| Formula | Space group | Method | Shear modulus [GPa] | Young's modulus [GPa] | Poisson ratio | Density [g/cm³] | Hydrostatic bulk modulus [GPa] | Universal anisotropy index |
|---|---|---|---|---|---|---|---|---|
| La3CuGeSe7 | P63, hexagonal | r2SCAN+rVV10 | 30.4 | 77.6 | 0.28 | 6.00 | 58.0 | 0.07 |
| Li2GeF6 (lithium hexafluorogermanate) | P42/mnm, tetragonal | r²SCAN | 35.1 | 87.8 | 0.25 | 3.66 | 59.0 | 0.34 |
| Ba3Sr3Sb2N2 | P63/mmc, hexagonal | r2SCAN+rVV10 | 32.8 | 77.7 | 0.19 | 5.24 | 41.2 | 0.02 |
| YScPt2Ga4 | Amm2, orthorhombic | r²SCAN | 60.0 | 155 | 0.29 | 9.47 | 121 | 0.71 |